r2SCAN with HSE06 band edges run on MgPd2PtO6 [#65], nitrogen atom occupying an oxygen lattice site, 8p site (0.21, 0.37, 0) finished: ZPL (e⁻ capture at q = 0) = 0.26 eV, Franck–Condon relaxation energy on electron trapping by the 0 charge state = 0.30 eV, average phonon energy for electron capture in charge state 0 = 41 meV, Huang–Rhys factor (lower bound) for electron capture in the 0 charge state = 7.3, classical barrier for nonradiative electron capture in the 0 charge state = 0.00 eV